DFT results

| formula | symmetry | functional | remark | E<sub>f</sub> [eV atom⁻¹] |
|---|---|---|---|---|
| Zr<sub>2</sub>VSi<sub>2</sub>Ge | Cmmm | DFT-r2SCAN | - | -0.42 |
| Ti<sub>6</sub>BAs<sub>2</sub> | P-62m | MACE-MPA-0 (machine-learned potential) | - | -0.77 |
| PbZn2SeTe2 | Cm | AM05 | doubtful: it includes the strain energy of another functional's geometry | -0.35 |
| Pt<sub>2</sub>ZnAl | P4/mmm | DFT-HSE06 | - | -0.95 |